DFT results

antiparallel bilayer of GaSe-type AlSe on GaSe in AbbA CbbC stacking, sites lettered from the bottom, anions in capitals, strained to a common lattice | rev-vdW-DF2 (remark: not checked against measurements) | VB edge position relative to E_vac on the upper side -5.684 eV | CBM vs. vacuum (top surface) -4.123 eV
AbbA BcA SnSSe/GaSe bilayer, SnSSe on top with its Se plane facing GaSe, then Sn, then S, sites lettered from the bottom, anions in capitals, strained to a common lattice | rev-vdW-DF2 (remark: not checked against measurements) | VB edge position relative to E_vac on the upper side -6.303 eV | CBM vs. vacuum (top surface) -5.668 eV
PtSSe (Se-Pt-S from the top) on GaS in the AbbA BaC stacking, sites lettered from the bottom, anions in capitals, strained to a common lattice | rev-vdW-DF2 with spin-orbit coupling (remark: not checked against measurements) | valence-band maximum (VBM) energy referenced to the upper vacuum level, at a fraction 0.25 of the path from Γ to K -5.380 eV | VBM weight on layer 1 from the bottom 38 % | VBM weight on layer 2 from the bottom 62 % | conduction band edge at a fraction 0.76 of the path from Γ to K with respect to the vacuum level above the slab -4.324 eV | proportion of the conduction-band-edge state localised in layer 1 from the bottom 1 % | proportion of the conduction-band-edge state localised in layer 2 from the bottom 99 %
an antiparallel bilayer of CdBr2 in AbC AcB stacking, sites lettered from the bottom, anions in capitals | rev-vdW-DF2 with spin-orbit coupling (remark: not checked against measurements) | energy of the valence band top at the Gamma point measured from the vacuum level above -7.148 eV | VBM weight on layer 1 from the bottom 53 % | VBM weight on layer 2 from the bottom 47 % | CBM at Γ vs. vacuum (top surface) -4.398 eV | proportion of the conduction-band-edge state localised in layer 1 from the bottom 50 % | proportion of the conduction-band-edge state localised in layer 2 from the bottom 50 %
bilayer GaSe-structure Ga2SeTe in AbbA BccB stacking with Se faces meeting at the interface (Te-Ga-Ga-Se below, Se-Ga-Ga-Te above), sites lettered from the bottom, anions in capitals | optB86b-vdW (remark: not checked against measurements) | VB edge position relative to E_vac on the upper side -5.135 eV | CBM vs. vacuum (top surface) -4.139 eV
a bilayer of H-WSeTe (Se-W-Te from the bottom) on H-WSeTe (Te-W-Se from the bottom) in AbA CbC stacking, sites lettered from the bottom, anions in capitals | r²SCAN+rVV10 (remark: not checked against measurements) | energy of the valence band top at the Gamma point measured from the vacuum level above -4.308 eV | VBM weight on layer 1 from the bottom 50 % | VBM weight on layer 2 from the bottom 50 % | conduction band minimum at K relative to the top vacuum level -3.305 eV | proportion of the conduction-band-edge state localised in layer 1 from the bottom 50 % | proportion of the conduction-band-edge state localised in layer 2 from the bottom 50 %
a bilayer of WSiGeN4 (N-Ge-N-W-N-Si-N from the bottom) on WSiGeN4 (N-Si-N-W-N-Ge-N from the bottom) in AbBcBbA BaAcAaB stacking, sites lettered from the bottom, anions in capitals | optB86b-vdW (remark: not checked against measurements) | VB edge position relative to E_vac on the upper side -5.041 eV | CBM vs. vacuum (top surface) -3.497 eV
bilayer of α-In2Se3-type Al2Se3 (fourfold side down) in AbBcA BcCaB stacking, sites lettered from the bottom, anions in capitals | r²SCAN+rVV10 (remark: not checked against measurements; rough, as the gap is nearly or fully closed) | valence band maximum at 0.24 of the way from Γ to M relative to the upper vacuum level -6.854 eV | VBM weight on layer 1 from the bottom 0.00 % | VBM weight on layer 2 from the bottom 100 % | vacuum-aligned CBM at M (top-side vacuum reference) -6.709 eV | proportion of the conduction-band-edge state localised in layer 1 from the bottom 99 % | proportion of the conduction-band-edge state localised in layer 2 from the bottom 1 %
AbA BcB-stacked Janus bilayer MoSSe (S-Mo-Se/Se-Mo-S), at -2% biaxial strain, sites lettered from the bottom, anions in capitals | rev-vdW-DF2 with spin-orbit coupling (remark: not checked against measurements) | valence band edge Ev(K) relative to the vacuum above the top surface -6.085 eV | VBM weight on layer 1 from the bottom 1 % | VBM weight on layer 2 from the bottom 99 % | conduction band edge at a fraction 0.56 of the path from Γ to K with respect to the vacuum level above the slab -4.835 eV | proportion of the conduction-band-edge state localised in layer 1 from the bottom 55 % | proportion of the conduction-band-edge state localised in layer 2 from the bottom 45 %
parallel two-layer stack with SnSe2 (AbC) below and CdCl2 (BcA) above, sites lettered from the bottom, anions in capitals, strained to a common lattice | LDA (remark: not checked against measurements) | VB edge position relative to E_vac on the upper side -6.020 eV | CBM vs. vacuum (top surface) -5.365 eV
bilayer of GaSe-type Ga2SeTe (Se-Ga-Ga-Te from the bottom) on SnSe2 in AbC AccA stacking, sites lettered from the bottom, anions in capitals, strained to a common lattice | rev-vdW-DF2 with spin-orbit coupling (remark: not checked against measurements; rough, as the gap is nearly or fully closed) | energy of the valence band top at the Gamma point measured from the vacuum level above -4.806 eV | VBM weight on layer 1 from the bottom 0.00 % | VBM weight on layer 2 from the bottom 100 % | vacuum-aligned CBM at M (top-side vacuum reference) -4.842 eV | proportion of the conduction-band-edge state localised in layer 1 from the bottom 94 % | proportion of the conduction-band-edge state localised in layer 2 from the bottom 6 %
parallel bilayer GaSe with AbbA BccB stacking, under a vertical pressure of 1 GPa, sites lettered from the bottom, anions in capitals | HSE06 on r²SCAN+rVV10 geometries (remark: not checked against measurements) | valence-band maximum (VBM) energy referenced to the upper vacuum level, at a fraction 0.14 of the path from Γ to K -5.900 eV | VBM weight on layer 1 from the bottom 49 % | VBM weight on layer 2 from the bottom 51 % | CBM at Γ vs. vacuum (top surface) -3.525 eV | proportion of the conduction-band-edge state localised in layer 1 from the bottom 50 % | proportion of the conduction-band-edge state localised in layer 2 from the bottom 50 %
bilayer of α-In2Se3-type In2Te3 (fourfold side down) in AbBcA BcCaB stacking, sites lettered from the bottom, anions in capitals | HSE06 on r²SCAN+rVV10 geometries (remark: not checked against measurements; a layer's own planes slip at some shifts, so it may keep its form only by symmetry) | valence band maximum at 0.29 of the way from Γ to M relative to the upper vacuum level -5.967 eV | VBM weight on layer 1 from the bottom 0.00 % | VBM weight on layer 2 from the bottom 100 % | CBM at Γ vs. vacuum (top surface) -5.611 eV | proportion of the conduction-band-edge state localised in layer 1 from the bottom 90 % | proportion of the conduction-band-edge state localised in layer 2 from the bottom 10 %
AlS/HfS2 bilayer with AlS in the GaSe structure on top, parallel, AbC BccB stacking, sites lettered from the bottom, anions in capitals, strained to a common lattice | rev-vdW-DF2 with spin-orbit coupling (remark: not checked against measurements) | valence-band maximum (VBM) energy referenced to the upper vacuum level, at a fraction 0.30 of the path from Γ to K -6.306 eV | VBM weight on layer 1 from the bottom 14 % | VBM weight on layer 2 from the bottom 86 % | vacuum-aligned CBM at M (top-side vacuum reference) -5.356 eV | proportion of the conduction-band-edge state localised in layer 1 from the bottom 100 % | proportion of the conduction-band-edge state localised in layer 2 from the bottom 0.00 %
α-In2Se3-type monolayer of Ga2S2Se (S-Ga-S-Ga-Se from the bottom), the polar form is the one with its fourfold metal below, in the reversed form with its fourfold metal above, on the polar form's lattice | r2SCAN (remark: not checked against measurements) | VB edge position relative to E_vac on the upper side -5.542 eV | CBM vs. vacuum (top surface) -3.233 eV
an NbOI2-type monolayer of TiOBr2, relaxed from a polar start | PBEsol with spin-orbit coupling (remark: not checked against measurements) | valence-band maximum (VBM) energy referenced to the upper vacuum level, at a fraction 0.09 of the path from Γ to Y -6.647 eV | CBM at Γ vs. vacuum (top surface) -5.384 eV
one-layer CuInP2Se6 sheet adopting the CuInP2S6 structure, at +4% biaxial strain, relaxed from a polar start, dipole pointing up | PBEsol with spin-orbit coupling (remark: not checked against measurements) | valence band edge Ev(K) relative to the vacuum above the top surface -5.575 eV | CBM at Γ vs. vacuum (top surface) -4.855 eV
a bilayer of PtSSe (Se-Pt-S from the bottom) on PtSe2 in AbC AbC stacking, sites lettered from the bottom, anions in capitals, strained to a common lattice | LDA (remark: not checked against measurements) | VB edge position relative to E_vac on the upper side -5.667 eV | CBM vs. vacuum (top surface) -5.360 eV
a 6-layer stack of WSe2 in AbA BcB AbA CaC BcB CaC stacking, sites lettered from the bottom, anions in capitals | rev-vdW-DF2 with spin-orbit coupling (remark: not checked against measurements) | energy of the valence band top at the Gamma point measured from the vacuum level above -4.968 eV | VBM weight on layer 1 from the bottom 11 % | VBM weight on layer 2 from the bottom 44 % | VBM weight on layer 3 from the bottom 34 % | VBM weight on layer 4 from the bottom 10 % | VBM weight on layer 5 from the bottom 2 %
a parallel bilayer of GaS in AbbA BccB stacking, under a vertical pressure of 8 GPa, sites lettered from the bottom, anions in capitals | rev-vdW-DF2 (remark: not checked against measurements) | VB edge position relative to E_vac on the upper side -5.744 eV | CBM vs. vacuum (top surface) -4.129 eV
parallel-stacked bilayer PbCl2 of CdI2 type with AbC–BcA layer sequence, sites lettered from the bottom, anions in capitals | r²SCAN+rVV10 (remark: not checked against measurements) | valence-band maximum (VBM) energy referenced to the upper vacuum level, at a fraction 0.88 of the path from Γ to K -7.555 eV | VBM weight on layer 1 from the bottom 50 % | VBM weight on layer 2 from the bottom 50 % | CBM at Γ vs. vacuum (top surface) -4.098 eV | proportion of the conduction-band-edge state localised in layer 1 from the bottom 50 % | proportion of the conduction-band-edge state localised in layer 2 from the bottom 50 %
Janus monolayer NbOClI of NbOI2 type with Cl on top and I on the bottom, relaxed from a polar start | HSE06 on r²SCAN+rVV10 geometries (remark: not checked against measurements) | valence band maximum relative to the vacuum above (at X) -6.823 eV | conduction band minimum at Y relative to the top vacuum level -5.076 eV
5-layer MoSe2 in AbA CaC BcB CaC AbA stacking, sites lettered from the bottom, anions in capitals | optB86b-vdW (remark: not checked against measurements) | VB edge position relative to E_vac on the upper side -5.250 eV | CBM vs. vacuum (top surface) -4.317 eV
bilayer of GaSe-type GaInS2 (S-In-Ga-S from the bottom) on SnS2 in AbC AbbA stacking, sites lettered from the bottom, anions in capitals, strained to a common lattice | rev-vdW-DF2 with spin-orbit coupling (remark: not checked against measurements) | valence-band maximum (VBM) energy referenced to the upper vacuum level, at a fraction 0.28 of the path from Γ to K -6.238 eV | VBM weight on layer 1 from the bottom 20 % | VBM weight on layer 2 from the bottom 80 % | vacuum-aligned CBM at M (top-side vacuum reference) -5.105 eV | proportion of the conduction-band-edge state localised in layer 1 from the bottom 96 % | proportion of the conduction-band-edge state localised in layer 2 from the bottom 4 %